First-principles data

Task: estimate the r2SCAN+rVV10 with HSE06 band edges result for an Au (111) (Fm$\bar{3}$m) contact on SrZnO$_2$ (001) (Pnma) (remark: this method failed a lab check: a barrier's change between two metals on one substrate).
Answer: n-type barrier height 1.52 eV and p-type barrier height 2.34 eV

Task: estimate the r2SCAN+rVV10 with HSE06 band edges result for the VTe$_2$/1L SnS junction (remark: this method failed a lab check: a barrier's change between two contacts, against spectra).
Answer: n-type barrier height 1.62 eV and p-type barrier height 0.517 eV

Q: What does r2SCAN+rVV10 with HSE06 band edges give for a LaRh$_2$ (110) (Fd$\bar{3}$m) contact on TiPtGe (110) (F$\bar{4}$3m) (remark: this method failed a lab check: a barrier's change between two metals on one substrate)?
A: The n-type barrier height is 0.897 eV and the p-type barrier height is 0.608 eV.

Q: What does r2SCAN+rVV10 with HSE06 band edges give for a VRh$_3$ (100) (Pm$\bar{3}$m) contact on Sr$_2$Ta$_2$O$_7$ (010) (Cmcm) (remark: this method failed a lab check: a barrier's change between two metals on one substrate)?
A: The n-type barrier height is -0.0167 eV and the p-type barrier height is 4.37 eV.

Task: estimate the r2SCAN+rVV10 with HSE06 band edges result for a TaAs (001) (I4$_1$md) contact on BaSnO$_3$ (110) (Pm$\bar{3}$m) (remark: this method failed a lab check: a barrier's change between two metals on one substrate).
Answer: n-type barrier height -0.832 eV and p-type barrier height 3.42 eV

Task: estimate the r2SCAN+rVV10 with HSE06 band edges result for monolayer MoTe2 on WSi2(110) (remark: this method failed a lab check: a barrier's change between two contacts, against spectra).
Answer: n-type barrier height 0.562 eV and p-type barrier height 0.814 eV

Q: What does r2SCAN+rVV10 with HSE06 band edges give for P63/mmc Pt2Si3(0001) on Pn-3m Cu2O(111) (remark: this method failed a lab check: a barrier's change between two metals on one substrate)?
A: The n-type barrier height is 1.07 eV and the p-type barrier height is 0.886 eV.

Task: estimate the r2SCAN with HSE06 band edges result for the Ga/AlAs (001) metal-semiconductor junction (remark: this method failed a lab check: a barrier's change between two contacts on one III–V crystal; this method failed a lab check: a barrier's change between two nitrides or other such compounds on Si or Ge).
Answer: n-type barrier height 0.985 eV and p-type barrier height 1.01 eV

Q: What does r2SCAN+rVV10 with HSE06 band edges give for a ScSe (100) (Fm$\bar{3}$m) contact on FeGa$_3$ (001) (P4$_2$/mnm) (remark: this method failed a lab check: a barrier's change between two metals on one substrate)?
A: The n-type barrier height is 0.559 eV and the p-type barrier height is 0.362 eV.

Q: What does r2SCAN+rVV10 with HSE06 band edges give for Pbam Y4C5(100) on Pnma MoO3(100) (remark: this method failed a lab check: a barrier's change between two metals on one substrate)?
A: The n-type barrier height is 0.233 eV and the p-type barrier height is 2.97 eV.

Task: estimate the r2SCAN+rVV10 with HSE06 band edges result for rock salt-structured MgO (001) covered by Ni (001).
Answer: n-type barrier height 3.33 eV

Task: estimate the r2SCAN with HSE06 band edges result for the Al/ZnSe (001) metal-semiconductor junction (remark: this method failed a lab check: a barrier's change between two contacts on one III–V crystal; this method failed a lab check: a barrier's change between two nitrides or other such compounds on Si or Ge).
Answer: n-type barrier height 0.538 eV and p-type barrier height 1.75 eV
In the lab, Al on ZnSe shows a Schottky barrier for electrons of 0.76 eV (300 K) and a Schottky barrier for holes of 1.94 eV (interface Fermi level above valence-band maximum).

Task: estimate the r2SCAN+rVV10 with HSE06 band edges result for Fm-3m TaC(100) on C2/m Sc2Si2O7(010) (remark: this method failed a lab check: a barrier's change between two metals on one substrate).
Answer: n-type barrier height 1.80 eV and p-type barrier height 4.59 eV

Task: estimate the r2SCAN+rVV10 with HSE06 band edges result for the Pt (100)/1L ZrS$_3$ junction (remark: the sheet didn't stay whole; this method failed a lab check: a barrier's change between two contacts, against spectra).
Answer: n-type barrier height 0.358 eV and p-type barrier height 1.67 eV

Task: estimate the r2SCAN+rVV10 with HSE06 band edges result for Pm-3m LaPd3(100) on P42/ncm AuBr(001) (remark: this method failed a lab check: a barrier's change between two metals on one substrate).
Answer: n-type barrier height 1.89 eV and p-type barrier height 0.614 eV

Task: estimate the r2SCAN+rVV10 with HSE06 band edges result for Fm-3m Pt(111) on P41212 TeO2(101) (remark: this method failed a lab check: a barrier's change between two metals on one substrate).
Answer: n-type barrier height 1.99 eV and p-type barrier height 2.14 eV